bcc tantalum
functional: EAM (force field)
E − E(Pm-3n): -35.17 meV/atom